[r2SCAN on HSE06 geometries] m-hafnium(IV) oxide, (Oᵢ–Nb_{Hf}) defect complex, charge 0, spin 1/2, about C1 symmetry, nucleus: O with 2 O at 2.03 to 2.28 Å and 3 Hf at 2.11 to 2.35 Å, part of the defect and with the most spin (remark: this charge is never the stable one; in a test radical the isotropic part was over 25% off the all-electron value): isotropic ¹⁷O hyperfine coupling a = -88.5 MHz, axial ¹⁷O hyperfine coupling b (A∥ = a + 2b) = -92.7 MHz
[HSE06] monoclinic zirconium(IV) oxide [#14], Ag_{Zr}, charge -2, spin 1/2, about C1 symmetry, nucleus: O with 2 Zr at 1.99 to 2.08 Å and 1 Ag at 2.07 Å, 2.07 Å from the atom with the most spin: isotropic ¹⁷O hyperfine coupling a = -61.0 MHz, axial ¹⁷O hyperfine coupling b (A∥ = a + 2b) = -21.3 MHz, quadrupole coupling eQVzz/h of ¹⁷O = -2.94 MHz, field-gradient asymmetry η = 0.19, net spin on the atom (in its Voronoi cell) = 0.128 electrons, net s spin on the atom (in its PAW sphere) = 0.008 electrons